Computed values

With DFT (PBEsol), we obtain for Ta_Nb (site 3 of 4) in orthorhombic Nb4V3C2N5 [Imm2] (Ta doping level: 25%) an electronic DOS in a window of about ±0.4 eV centered on the Fermi energy of 0.589 states/eV per atom, a spin polarization around the Fermi energy of 8.15 %, a M_tot per cell of 0.777 μ_B and a maximum local spin moment of 0.686 μ_B.
With HSE06 hybrid DFT, we obtain for orthorhombic Mo2As2P [Imm2] an electronic DOS in a window of about ±0.4 eV centered on the Fermi energy of 0.197 states/eV per atom.
Calculations on a neutral Sn vacancy (4-fold site) in Co3Sn7 [Im-3m] (40-atom cell) with DFT-LDA yield an electronic DOS in a window of about ±0.4 eV centered on the Fermi energy of 0.486 states/eV per atom.
Calculations on orthorhombic intermetallic Co2FeIn [Immm] with DFT (PBEsol) yield an electronic DOS in a window of about ±0.4 eV centered on the Fermi energy of 0.578 states/eV per atom, a spin polarization around the Fermi energy of -24.37 %, a Voigt–Reuss–Hill shear modulus of 69.81 GPa, a Hill-averaged Young's modulus of 186.1 GPa, a maximum local spin moment of 2.840 μ_B and a ν (Hill average) of 0.333.
Calculations on MnSiGe [Fmm2] with HSE12s yield an electronic DOS in a window of about ±0.4 eV centered on the Fermi energy of 0.382 states/eV per atom, a spin polarization around the Fermi energy of -3.34 % and a maximum local spin moment of 3.391 μ_B.
With DFT (PBEsol), we obtain for V_Cd[0] in tetragonal intermetallic ZrCd [P4/nmm] (36-atom supercell) an electronic DOS in a window of about ±0.4 eV centered on the Fermi energy of 0.739 states/eV per atom.
With DFT (PBEsol), we obtain for trigonal Zr3Ti3SiAs2 [P31m] an electronic DOS in a window of about ±0.4 eV centered on the Fermi energy of 0.572 states/eV per atom.
Calculations on Pt_Ag in hexagonal intermetallic Au5Ag [P-6m2] (1 of 4 replaced) with rMS-RPBEl (remark: doubtful) yield an electronic DOS in a window of about ±0.4 eV centered on the Fermi energy of 0.350 states/eV per atom.
With DFT (PBEsol), we obtain for V_O[0] (site 1 of 2) in monoclinic Zr8NO3 [C2/m] (36-atom supercell) an electronic DOS in a window of about ±0.4 eV centered on the Fermi energy of 0.581 states/eV per atom.
With HSEsol, we obtain for Mo_Cu[0] in tetragonal intermetallic Mo5CuAl2 [P-4m2] (32-atom supercell) an electronic DOS in a window of about ±0.4 eV centered on the Fermi energy of 0.439 states/eV per atom.
Calculations on N_i[0] in triclinic intermetallic La3In3Ga [P-1] (28-atom supercell) with r2SCAN meta-GGA yield an electronic DOS in a window of about ±0.4 eV centered on the Fermi energy of 0.711 states/eV per atom.
Calculations on Zn_Al (site 2 of 2) in D022 vanadium trialuminide [I4/mmm] (1 of 27 replaced) with mBEEF yield an electronic DOS in a window of about ±0.4 eV centered on the Fermi energy of 0.312 states/eV per atom.
Calculations on As_Se[0] in tetragonal Sc2AsSe [P4/mmm] (32-atom supercell) with r2SCAN meta-GGA yield an electronic DOS in a window of about ±0.4 eV centered on the Fermi energy of 0.358 states/eV per atom.
Calculations on Ta7BiGa4C4 [P-6m2] (middle pair) with r2SCAN meta-GGA yield an electronic DOS in a window of about ±0.4 eV centered on the Fermi energy of 0.369 states/eV per atom.
Calculations on a neutral Zn-on-Mg antisite in MgRh2ZnGa2 [P-3m1] (36-atom cell) with HLE17 yield an electronic DOS in a window of about ±0.4 eV centered on the Fermi energy of 0.420 states/eV per atom.
With SCAN+rVV10, we obtain for YbNi2 [Fd-3m] an electronic DOS in a window of about ±0.4 eV centered on the Fermi energy of 0.736 states/eV per atom.